First-principles data

## gas-phase DEA reaction InOCl + e⁻ → InO⁻ + Cl
ωB97M-V//ωB97X-D3(BJ) results
remark: not checked against measurements
0 K thermochemical threshold energy: 1.00 eV

## amorphous In-Ga-Zn-O (In:Ga:Zn = 2:3:1), In atom (neighbours O at 2.09, 2.12, 2.13, 2.21 and 2.48 Å; nearest metal Zn at 3.19 Å; 2.52 Å from the defect) at interstitial H (charge 0; as H on metal; nearest metals Zn at 1.8 Å, Ga at 2.2 Å, In at 2.5 Å, Ga at 3.2 Å and Ga at 3.4 Å)
r²SCAN results
remark: a learned potential made the glass; the structure isn't a minimum in HSE06; this method's Ga and In couplings were 30 to 70% too small in two measured radicals; the isotropic part lacks core polarization; this form is never the stable one in HSE06
a_iso(¹¹⁵In): -113 MHz
principal hyperfine parameter Aii of ¹¹⁵In (smallest in magnitude): -110 MHz
A_mid(¹¹⁵In) (hyperfine principal value of intermediate magnitude): -112 MHz
largest-magnitude principal value of the ¹¹⁵In hyperfine tensor: -116 MHz

## zinc(II) oxide, Mn_Zn, energetically preferred configuration in each charge state
HSE results
remark: not checked against measurements
lowest eigenvalue of the elastic dipole tensor in charge state 0 (positive for lattice expansion): 2.4 eV
P2 (q = 0), elastic dipole tensor eigenvalue with P1 ≤ P2 ≤ P3 (positive for expansion): 2.6 eV
largest principal value of the elastic dipole tensor in charge state 0 (positive for lattice expansion): 2.6 eV

## amorphous HfO2 surface with an OH density of 6.7 nm⁻², reaction O-H* + PCl3 → O-PCl2* + HCl, slab cell with a surface area of 1.19 nm²
r2SCAN+rVV10 results
remark: this method missed its lab check on barriers; one patch of a glass that a learned potential made; other bonds change too
reaction barrier from the adsorbed state: 0.49 eV
transition-state energy relative to the separated reactants: -0.30 eV

## gas-phase electron-impact dissociative ionization Cu(O2CH) + e⁻ → O2CH⁺ (rearranged) + Cu + 2e⁻
CCSD(T)//ωB97X-D3(BJ) results
remark: not checked against measurements
0 K thermochemical threshold energy: 11.28 eV

## C replacing Si at the coincidence-lattice interface between Ti(0001) and Si-terminated CoSi2(111), one impurity atom per 0.86 nm², near-coincidence match of 7:12 surface cells, in-plane rotation 10.9°, misfit accommodated by straining the titanium -2.2% and -2.2%
GGA-PBEsol results
remark: the same calculation in r2SCAN missed its lab check; an idealized interface, with no sites tried inside the Ti; the partner has distorted; the fracture surfaces are metastable; the interface was relaxed in a higher electronic state; a lower, rearranged form isn't counted; the conductor would break within itself first
Rice-Wang embrittlement energy per solute atom, signed negative for embrittlers and positive for cohesion enhancers, solute ending up on the Ti fracture surface: -0.12 eV

## splitting of the silicon–bromine bond of Si(SiH3)3–Br (a cluster mimicking silicon etched with a halogen) by solvent water with assistance from HF, 3 additional explicit H₂O, etchant at 1 mol L⁻¹, associative reaction path
ωB97M-V/C-PCM//B3LYP-D4 results
remark: this method missed its lab check; in ωB97M-V/SMD it lies below a neighboring minimum, so is no barrier from that side
ΔG(TS2, Si–Br cleavage + 2 H transfers) vs. separated reactants at 25 °C: 29.9 kJ mol⁻¹

## low-density amorphous structure of InGaZnO4 at 5.24 grams per cubic centimetre, In atom (bonded to 5 O; 3.74 Å from the defect) at an O vacancy holding two H (charge +2; as one H on metal and a hydroxyl; the missing O was bonded to 2 Ga and 1 Zn; nearest metals Ga at 1.7 Å, Ga at 1.9 Å, In at 4.0 Å, Ga at 4.0 Å and Zn at 4.2 Å)
r²SCAN results
remark: such values missed their lab check, which had only other elements; a learned potential made the glass
¹¹⁵In nuclear quadrupole coupling constant (C_Q): 141 MHz
asymmetry parameter η of the electric field gradient tensor: 0.22

## the aqueous cleavage of the Si-N bond of Si(NH2)3-N(SiH3)2 (a cluster model of silicon nitride) by water (helped by ethylenediamine), 3 further explicit waters, etchant at 1 mol/L, associative path
ωB97M-V/SMD//B3LYP-D4 results
remark: this method missed its lab check
electronic energy ΔE of the product complex referenced to the free reactants: -59.9 kJ mol⁻¹

## AuAl2 (space group Fm-3m), 0.2 at.% excess Al
r2SCAN + dilute-defect thermodynamics results
remark: this method missed its lab check on diffusion in compounds; a lower path may exist
total effective activation energy for diffusion by vacancy pairs (divacancies) at 300 °C, formation plus migration: 4.21 eV

## 2×1-reconstructed (100) face of germanium with each row consisting of identically oriented OH–Ge–Ge–H dimers, band of the Ge-O stretch of O bonded to Ge and Si (mixed with the Si-O stretch of O bonded to Ge and Si; one mode per cell) at the reacting site after the step O-H* + SiMe3(NMe2) → O-SiMe3* + HNMe2, A_cell = 1.3 nm²
r2SCAN+rVV10 results
remark: the product may have lower forms
⟨d⟩ of the stretching bonds: 1.798 Å
longitudinal interatomic force constant (Cartesian IFC) of the bond: 17.8 eV/Å²
relative contribution of the named vibration to the band: 48 %

## gas-phase reaction MgCp(vinyl) → MgCp + vinyl
CCSD(T)//PBE0-D3(BJ) results
remark: not checked against measurements
reaction enthalpy for bond cleavage at 298 K: 303.0 kJ mol⁻¹

## Ta2N (space group P-3m1), randomly placed O atoms on N sites, 12.1 per 100 lattice sites, or 36% of the N sites
LDA on PBEsol geometries results
remark: a cell changed shape, which a film might not allow
density of states at the Fermi level: 0.42 states/(eV atom)

## bare W(110), reaction HfCp(NMe2)3 → C11H22HfN3* + H* (by C-H scission; HfCp(NMe2)3 = (cyclopentadienyl)tris(dimethylamido)hafnium) at a full inhibitor layer of trimethylamine (bound by NMe3 → C3H8N* + ½ H2; 3.4 per nm²), less one molecule per cell,, 1.48 nm² cell, gas at 10 Pa
transition-state theory on r2SCAN+rVV10 results
remark: not checked against measurements; assumes that the H is carried off; with estimated vibrations
common logarithm of the net per-site reaction rate in s⁻¹ at 150 °C, competition from other reactions ignored: -3.8
common logarithm of the net per-site reaction rate in s⁻¹ at 250 °C, competition from other reactions ignored: -4.5
common logarithm of the net per-site reaction rate in s⁻¹ at 350 °C, competition from other reactions ignored: -4.9

## gas-phase reaction BiH2(NiPr2) → BiH + HNiPr2
transition-state theory on r2SCAN-D4//PBE0-D3(BJ) results
remark: not checked against measurements; the products need a change of spin
log10(k∞/s⁻¹) at 200 °C: -0.1
log10(k∞/s⁻¹) at 300 °C: 2.3
log10(k∞/s⁻¹) at 400 °C: 3.9

## titanium mononitride, Vac_N-F_N pair, in the energetically most favorable arrangement on its migration route
GGA-PBEsol results
remark: a rival form or path lies close; not checked against measurements
relaxation volume: 3.7 Å^3

## Al1 Ir1 (space group Pm-3m, No. 221), freestanding nanowire (growth direction [111], diameter 0.57 nm), 10 atoms per unit cell, composition Al5Ir5
r²SCAN results
average relaxation-induced bond strain with respect to the ideal as-cut geometry: -2.8 %
maximum wire width measured from nucleus to nucleus: 4.6 Å

## N at the symmetric tilt GB in hcp Ru with boundary plane (11-23) and tilt axis [1-100], at interstitial sites, 3.63 atoms nm⁻² of solute
LAK + Landauer transport results
remark: the same calculation in r2SCAN missed its lab check on pure metals' clean boundaries; may not be converged
ΔRA relative to the clean boundary: -0.020 fΩ m²
specific resistance: 0.637 fΩ m²
mean electron reflection probability: 52.7 %
area-normalized Landauer conductance: 0.8270 ×10¹⁵ S/m²

## SiH2F2 adsorbed on Mo(110)
detailed balance with unit sticking on RPBE//rev-vdW-DF2 results
remark: the same calculation in rev-vdW-DF2 missed its lab check on binding energies; some starts fell apart, so it may be short-lived
log10 of the desorption rate constant in s⁻¹ at 200 °C: 1.6
log10 of the desorption rate constant in s⁻¹ at 300 °C: 4.3
log10 of the desorption rate constant in s⁻¹ at 400 °C: 6.1

## gas-phase dissociative electron attachment e⁻ + Mo(NtBu)(OH) → Mo(NtBu)⁻ + OH
ωB97M-V//ωB97X-D3(BJ) results
remark: not checked against measurements
0 K thermochemical threshold energy: 4.23 eV

## gaseous Mo(NH2)4, name: tetraamidomolybdenum
ωB97M-V//ωB97X-D3(BJ) results
remark: not checked against measurements
vertical IP: 6.10 eV
adiabatic ionization potential: 5.96 eV

## aqueous-phase reaction of F⁻ with SiHF2-SiH3 (Si cluster model) that breaks the Si-Si bond, 3 additional explicit H₂O, etchant at 1 mol L⁻¹, associative reaction path
PBE0-D3(BJ)/SMD//B3LYP-D4 results
remark: this method missed its lab check; in ωB97M-V/SMD it lies below a neighboring minimum, so is no barrier from that side
ΔG(TS4) vs. separated reactants (2 H transfers, 25 °C): 27.6 kJ mol⁻¹

## ruthenium monosilicide (space group Pm-3m, No. 221), V_Ru–B complex, B coordination: 2 Si + 4 Ru, off-lattice host Si
RPBE on rescaled r2SCAN geometries results
remark: not checked against measurements
interstitial B–vacancy binding energy without zero-point correction (positive = attractive): 0.64 eV
trapping energy of interstitial boron at the vacancy (positive if trapping is favourable, including r2SCAN zero-point energy): 0.65 eV

## Cu (111), bare, reaction C2H5S* + H2O → EtSH + OH* at a full inhibitor layer of ethanethiol (bound by EtSH → C2H5S* + ½ H2; 6.1 per nm²), slab cell with a surface area of 1.48 nm²
r2SCAN+rVV10 results
remark: this method missed its lab check on layers' densities and losses
ΔE, separated reactants → adsorbed products: 0.83 eV
energy of the separated products relative to the separated reactants: 1.77 eV
overall energy change from isolated reactants to isolated products (with annealing of the surface): 1.26 eV
energy of desorption of the volatile product: 0.94 eV